Calculated properties

hydroxylated α-Al2O3(0001), with 15.3 bridging OH per nm², band of the bend of CH bonded to two C (mixed with the skeletal bend at C bonded to two C and Si; the 8th highest in wavenumber of 9 such; one mode per cell) at the reacting site after the step O-H* + SiPh(OMe)3 → O-SiPh(OMe)2* + MeOH, 1.4 nm² cell by rev-vdW-DF2 (remark: not checked against measurements; the product may have lower forms) -> out-of-plane IR intensity per cell 18 km/mol
gaseous InCp, name: (cyclopentadienyl)indium by binary-encounter-Bethe (BEB) theory on Hartree-Fock orbitals with an ωB97M-V threshold (remark: this method missed its lab check) -> maximum total ionisation cross section by electron impact 15.5 Å²
HfO2 (hafnium dioxide) in #29, zirconium on the hafnium site paired with zirconium on the hafnium site, charge -1, spin 1/2, about C1 symmetry, nucleus: Zr with 7 O at 2.08 to 2.27 Å, part of the defect and with the most spin by HSE06 (remark: the electron may be partly the host's own) -> spin density integrated over the atom's Voronoi cell 0.308 electrons, site-projected net spin of s character (PAW sphere) 0.025 electrons, p-orbital spin population in the atom's PAW sphere 0.002 electrons, d-orbital spin population in the atom's PAW sphere 0.216 electrons, f-orbital spin population in the atom's PAW sphere 0.001 electrons
NiAl (nickel monoaluminide) in #221, vacancy-mediated migration of scandium, replacing nickel, with a nickel-site vacancy as its partner by r2SCAN -> magnetic moment of Sc at the transition state 0 Bohr magnetons, relaxation volume ΔV_rel at the transition state 17.3 Å^3, minimum Sc-Al distance at the transition state 2.65 Å, minimum Sc-Ni distance at the transition state 2.79 Å
α-cristobalite SiO2(101) with OSiMe3 and OH coverages of 2.4 and 2.4 nm⁻², Cl atom (bonded to Nb; Cl-Nb 2.27 Å) of intact adsorbed NbCl5, adsorbed at a surface density of 0.61 × 10¹⁴ per cm² by HSE06 ΔSCF on r2SCAN+rVV10 geometries (remark: its lab check passed, but had no case like this; one of several forms of this termination) -> Cl 2p3/2 core ionization energy (relative to the vacuum level of the surface with no adsorbate, calibrated using one experimental peak) 204.64 eV
OOH on Ru(0001) + 3.1 Me-amd/nm² precoverage, 1.59 nm² cell, Me-amd: N,N'-dimethylacetamidinate by optB88-vdW//rev-vdW-DF2 (remark: the same calculation in rev-vdW-DF2 missed its lab check on clean surfaces; an adsorbed state may be short-lived) -> energy of formation from H2O(g) and H2(g) 2.76 eV
hexagonal lanthanum(III) oxide in #164, titanium on the lanthanum site, total magnetic moment 0 μB for q = +1 and 1 μB for q = 0 by HISS (remark: the host also self-traps holes; such values missed their lab check) -> 0 K emission peak width (FWHM) for capture of a VBM hole by the 0 charge state 0.60 eV
bare TiN(100), intact adsorbed COS, coverage 0.86 per nm² by r2SCAN on r2SCAN+rVV10 geometries -> work function (WF) of the surface with the adsorbed species 3.66 eV
PF3 adsorbed on Rh(100) by detailed balance with unit sticking on RPBE//rev-vdW-DF2 (remark: the same calculation in rev-vdW-DF2 missed its lab check on binding energies) -> log₁₀ of the desorption rate coefficient in s⁻¹ at 200 °C 3.9, log₁₀ of the desorption rate coefficient in s⁻¹ at 300 °C 6.1, log₁₀ of the desorption rate coefficient in s⁻¹ at 400 °C 7.5
amorphous SiBCN with 8 at.% H (Si28B24N54C8H10 model), reaction Si-N + CH3OH → Si-OCH3 + H-N of one molecule with one Si-N bond, at one 1.84 Å bond selected for low transition-state and product energies, attacked Si coordinated by 4 N, leaving N by 3 Si, Si–N–Si angles of 108° and 129° to the breaking bond by rev-vdW-DF2 on r2SCAN+rVV10 geometries (remark: not checked against measurements; the glass is a bond-switching model; this glass's gap and easiest reactions may be those of defects) -> E(pre-reaction complex) − E(empty glass) − E(free molecule) -0.94 eV
bare Pd(111) following chlorine adsorption, 5.1 × 10¹⁴ cm⁻² Cl added, removal of one surface atom as Pd(g), 0.79 nm² surface cell by RPBE//r2SCAN+rVV10 (remark: not checked against measurements; an upper bound; its electronic state is in doubt; r2SCAN+rVV10's magnetism here may be an artefact) -> lowest removal energy found among the sites, with any ligands supplied by the surface 3.38 eV
β-Si3N4(10-10) with 4.5 × 10¹⁴ NH2/cm² and 4.5 × 10¹⁴ NH/cm², etch step (*N)2SiF2 + HF(g) + H2O(g) → (*N)SiF3 + *NH + H2O(g) (HF breaking the Si-N back bond, with H2O as the proton's relay; once the site has reacted with 1 HF), 1.32 nm² surface cell by r2SCAN+rVV10 (remark: not checked against measurements; other bonds change too) -> ΔE on going from isolated reactants to isolated products at the preferred site among those tested -1.26 eV
the reactant complex of the gas-phase insertion Ti(CH3)2Cp2 + SiH2 → Ti(SiH2CH3)(CH3)Cp2, singlet by ωB97X-D3(BJ) -> ΔS(298 K, 1 bar) relative to separated reactants -147.0 J/(mol K), length of the additional H-Si bond between the two reactants 1.98 Å, MBO(H–Si) for the additional bond between reactants 1 and 2 0.17, Σq_Hirshfeld (atoms of reactant 1) 0.26 e
SiH2Cl2(a) → SiH2Cl(a) + Cl(a) on Si-terminated Mo3Si(110) predosed to a coverage of 17.7 Mo atoms/nm², surface cell area 1.35 nm² by harmonic transition-state theory on rev-vdW-DF2 (remark: this method missed its lab check on clean surfaces' barriers; may be too fast, as any rise to the separated fragments isn't counted; a reactant or product has no intact minimum; further bonds break past the saddle) -> log10 γ at 300 °C, γ = reaction probability per gas-surface collision 0.0
reaction between H3PO4 and Ge(OH)2(GeH3)(OGeH3) in aqueous solution giving P(O)(OH)2(OGe(OH)2(GeH3)) and GeH3(OH), 1 M undissociated species in pure water, implicit solvent only by DLPNO-CCSD(T)/CBS//B3LYP-D4 plus ωB97M-V/SMD solvation (remark: checked against only a few measurements) -> reaction free energy at 25 °C -9.8 kJ/mol
4H-carborundum, titanium on the silicon site paired with antisite silicon on the carbon sublattice, 4H polytype, charge -1, spin 1/2, on the quasi-cubic site of C and the quasi-cubic site of Si, about Cs symmetry, nucleus: C with 4 Si at 1.92 to 1.97 Å and 1 Ti at 2.36 Å, 2.36 Å from the atom with the most spin by HSE06 -> isotropic ¹³C hyperfine coupling constant -4.94 MHz, axial component b of the carbon-13 hyperfine tensor (A∥ = a + 2b) 2.96 MHz, spin density integrated over the atom's Voronoi cell 0.039 electrons, p-orbital spin population in the atom's PAW sphere 0.009 electrons
gallium zinc oxide (amorphous, 2 Ga per 1 Zn), O atom (neighbours Ga at 1.86 Å (which has 4 O), Zn at 2.03 Å (4 O), Zn at 2.05 Å (4 O), Zn at 2.11 Å (5 O)), quenched sample no. 5, free of defects, convolved with a 1 eV broadening function, energies calibrated on the observed peak of ZnO by r2SCAN with a full core hole (remark: not checked against measurements; a learned potential made the glass) -> O K-edge absorption cross section at the 1st of 3 peaks 1.25 Mb, σ_abs at O K-edge peak 2 of 3 0.71 Mb, peak absorption cross section σ_peak at the oxygen K edge (3rd peak out of 3) 0.51 Mb
a-InGaZnO4 (low density, 5.53 g/cc), Ga atom (bonded to 4 O; 3.54 Å from the defect) at an O vacancy with one H 2.6 Å away (charge -1; as H on metal; the missing O was bonded to 2 In and 1 Zn; the metals nearest to the vacant site are In at 1.5 Å, In at 1.9 Å, Zn at 3.3 Å, Zn at 3.4 Å and Zn at 3.5 Å) by HSE06 on r2SCAN geometries (remark: such values missed their lab check; a learned potential made the glass; the structure isn't a minimum in HSE06; metals trap two of the electrons, and in HSE06 such forms are almost never as stable as charge +1) -> C_Q(⁷¹Ga) 14.4 MHz
SiBrI2* → SiBrI* + I* on the Sc/Si-terminated ScSi(010) surface (lattice constants c < a < b) by harmonic transition-state theory on RPBE//rev-vdW-DF2 (remark: further bonds break past the saddle) -> log10 k_fwd (s⁻¹) at 200 °C 11.7, log10 k_fwd (s⁻¹) at 300 °C 11.8, log10 k_fwd (s⁻¹) at 400 °C 11.9, log10 kb (s⁻¹ per site, unit coverages) at 300 °C 1.3
the reaction Ir(C2H4)2(Cp)* → Ir(C2H4)2* + (Cp)* on Ir(111) precovered with 5.6 NH per nm², 1.61 nm² cell by rev-vdW-DF2 (remark: counts from the reactant's rearranged layer; the search may have missed a lower arrangement of the layer; a lower path, on which other bonds change too, may exist; the saddle is mainly another motion than the bond's breaking) -> iridium-carbon distance in the activated complex (bond being broken) 2.20 Å, TS imaginary mode frequency with a frozen slab (absolute value) 36 1/cm, net QTAIM charge on the adsorbate in the transition state -0.01 e, ZPVE correction to the forward barrier height -0.06 eV
exchange reaction Ga(CH3)F2(g) + Al(CH3)3(g) → Ga(CH3)2F(g) + Al(CH3)2F(g) by ωB97X-D3(BJ) -> length of the reacting Ga–F bond in the first reactant 1.75 Å, first-reactant Mayer bond order for the Ga–F bond that undergoes reaction 0.99, Ga Hirshfeld charge (first reactant) 0.69 e, Al–C bond length (reacting bond, second reactant) 1.96 Å, Mayer bond order (MBO) of the reactive Al–C bond in the second reactant 1.05, Hirshfeld (stockholder) charge of aluminum in the second reactant 0.59 e
monoclinic ZrO2 in P21/c, La on Zr's site next to interstitial H, charge +1, spin 1/2, about C1 symmetry, nucleus: O with 2 Zr at 2.06 to 2.13 Å, 1 O at 2.10 Å and 1 La at 2.35 Å, with the most spin by r2SCAN on HSE06 geometries (remark: a lower, rearranged state exists; in a test radical the isotropic part was over 25% off the all-electron value) -> isotropic hyperfine interaction with the oxygen-17 nucleus -79.4 MHz, ¹⁷O anisotropic hfi parameter (A∥ − a)/2 -76.7 MHz
TiSi2 in Fddd, randomly placed W atoms on Ti sites, 6.2 per 100 lattice sites, or 19% of the Ti sites by PBEsol -> atomic RMSD from ideal lattice sites 0.02 Å, peak principal strain w.r.t. the perfect crystal of equal volume, any cell, error up to 2 percentage points 0.3 %
wurtzite aluminium nitride, zinc on the aluminum site paired with magnesium on the aluminum site, q = +1, S = 3/2, approximately C1 symmetry by PBEsol on HSE06 geometries (remark: the ground state is unsure) -> combined contribution of all aluminum atoms to the net spin magnetisation 0.07 electrons, combined contribution of all magnesium atoms to the net spin magnetisation 0.03 electrons, combined contribution of all nitrogen atoms to the net spin magnetisation 2.78 electrons, combined contribution of all zinc atoms to the net spin magnetisation 0.12 electrons
β-gallia in #12, hydrogen interstitial defect paired with iron on the gallium site, charge 0, spin 2, on the Ga site with 6 O at a mean 2.00 Å, about C1 symmetry, nucleus: O with 3 Ga at 1.85 to 2.08 Å and 1 Fe at 2.07 Å, 2.07 Å from the atom with the most spin by DD-PBE0 on HSE06 geometries -> isotropic hyperfine interaction with the oxygen-17 nucleus -9.39 MHz, ¹⁷O anisotropic hfi parameter (A∥ − a)/2 -1.75 MHz, nuclear quadrupole coupling constant of ¹⁷O -3.17 MHz, spin density integrated over the atom's Voronoi cell 0.051 electrons
Mo(110)-(2×1)-O (θ = 1/2, 3-fold hollow sites), C atom (bonded to 2 H, N and C; one of 4 alike) of intact adsorbed Hf(NEtMe)4, adsorbed at a surface density of 0.55 × 10¹⁴ per cm² by r2SCAN on r2SCAN+rVV10 geometries (remark: at best metastable, as a reacted form is lower) -> Bader charge on C in the ground state 0.37 e, final-state Bader charge of C, including the core-hole charge -0.77 e, Bader electrons gained by the adsorbate upon core-hole creation (overestimates the charge transfer) 0.41, initial-state C 1s CLS range over like atoms (max − min) 0.34 eV
dissociation of adsorbed H2 into 2 adsorbed H on Al/Rh-terminated RhAl(110) precovered with Cl at 6.9 atoms/nm², surface cell area 1.01 nm² by harmonic transition-state theory on optB88-vdW//rev-vdW-DF2 (remark: the same calculation in rev-vdW-DF2 missed its lab check on clean surfaces' barriers; any barrier to entering the layer is left out) -> base-10 logarithm of the reaction probability per incident gas molecule at 300 °C, if not blocked by the layer -0.5
diamond cubic Si in Fd-3m, Bi on Si's site next to interstitial Si, net spin 0 μB at charge +3 and 1 μB at charge +2 by r2SCAN (remark: one charge is never the lowest (negative U); the pair isn't bound at some charges; this method missed its lab check) -> (3+/2+) level relative to the valence band maximum 0.06 eV, (3+/2+) level's depth below the conduction band minimum 0.71 eV
cubic diamond (carbon), boron on a lattice site paired with aluminum on a lattice site, +1 charge state, symmetry close to C3v by RPBE at r2SCAN's lattice -> mean B–C distance (defect B to 3 C neighbours) 1.522 Å
freestanding anatase (I41/amd) TiO2 (110) slab with 12 cation layers, 1 HF adsorbed on each surface per 25 Å² cell by r2SCAN+rVV10 (remark: not checked against measurements) -> average bond length d_avg in cation layer 1 from the surface (mean of both sides of the slab) 1.853 Å, average bond length d_avg in cation layer 2 from the surface (mean of both sides of the slab) 1.943 Å, average bond length d_avg in cation layer 3 from the surface (mean of both sides of the slab) 1.941 Å, average bond length d_avg in cation layer 4 from the surface (mean of both sides of the slab) 1.946 Å, average bond length d_avg in cation layer 5 from the surface (mean of both sides of the slab) 1.944 Å, average bond length d_avg in cation layer 6 from the surface (mean of both sides of the slab) 1.945 Å
TaN (tantalum mononitride) in #189, vacancy-mediated migration of zirconium, substitutional on the Ta site, paired with a Ta vacancy, chemical potentials limited by the elemental phases or spontaneous vacancy formation, competing compounds neglected by RPBE on r2SCAN geometries (remark: the same calculation in r2SCAN missed its lab check; may not be converged with the cell's size; diffusion in real samples may be far faster) -> activation energy of diffusion with equilibrium vacancies, Ta-rich 5.74 eV, activation energy of diffusion with equilibrium vacancies, N-rich 3.78 eV
H transfer to the surface (SiHCl3* → SiCl3* + H*) on the Si-terminated (112) slab of tetragonal MoSi2 with a preadsorbed Br layer of 6.5 atoms nm⁻², surface cell area 1.24 nm² by rev-vdW-DF2 (remark: the layer has a lower arrangement that the search missed; the surface itself rearranges; counts from the reactant's rearranged layer; the top may be too high, as its layer is in a higher form than the reactant's) -> silicon-hydrogen distance in the activated complex (bond being broken) 1.88 Å, TS imaginary mode frequency with a frozen slab (absolute value) 198 1/cm, net QTAIM charge on the adsorbate in the transition state -0.36 e, ZPVE correction to the forward barrier height -0.07 eV